{"formula": "GaO₈V₃", "sg": "Cm, no. 8", "case": "-3.6% uniaxial strain along [010]", "xc": "r²SCAN+D3(BJ)", "net magnetization [μ_B/atom]": 0.17}
{"formula": "CuGdOSe", "sg": "P4/nmm, no. 129", "case": "+1.5% uniaxial strain along [100]", "xc": "DFT (PBEsol)", "net magnetization [μ_B/atom]": 1.75}